Computed values

compound & symmetry & system & experiment & functional & remark & result \\
\hline
CdCr2SeS3 & Imm2 & - & - & r²SCAN & - & calculated band gap 1.19 eV \\
Ac2NiMnO6 & Fm-3m & - & - & r2SCAN+U & - & cell volume per atom 12.1 A^3/atom \\
Mg3AgSb3 & P3m1 & - & - & r2SCAN+rVV10 & - & ΔEf -0.24 eV/atom \\
TmB18C3 & C2/c & - & - & r²SCAN & 4f levels left out & calculated band gap 1.39 eV \\
Cu3Be2O5 & P4_2/mmc & - & - & r2SCAN+U & - & maximum altermagnetic spin splitting 1.15 eV; average AM spin splitting 0.429 eV; energy by which the lowest altermagnetic ordering is favored over its best non-AM competitor 0.1 meV per magnetic atom \\
Ti3V2O8 & P4_2/nnm & - & - & r2SCAN+U & - & cell volume per atom 10.9 A^3/atom \\
VCu3P2 & Cm & - & - & r2SCAN+rVV10 & the magnetic order is undecided & net spin moment 0.01 μ_B/atom \\
Zr4PtGa3 & Amm2 & - & - & r²SCAN & - & calculated band gap 0.00 eV \\
Hf3Cr3Si3H2 & Pmmn & (102) face & - & r²SCAN & - & WF 4.18 eV \\
CsCl-type TiRe & - & (100) face & - & r²SCAN & - & γ_surf 2.97 J m⁻² \\
SnO2 & I4/m & - & SnO2 (rutile, P42/mnm): bulk modulus 203 GPa & r²SCAN & - & bulk modulus K 110 GPa \\
SrTaSO7 & P-1 & - & - & r²SCAN & - & cell volume per atom 13.5 A^3/atom \\